Within ωB97M(2)//PBE0-D3(BJ), the gas-phase reaction cyclo[C(CH(CH3)2)CH2CH2CH(CH3)CH2CH] → cyclo[C(C(CH2)(CH3))CH2CH2CH(CH3)CH2CH] + H2 (remark: not checked against measurements) is found to have a Δ_rH(298 K) of 113.4 kJ/mol.